DFT results

According to DFT-r2SCAN, La4Co3Ru (R-3m) has a bulk modulus of 40 GPa.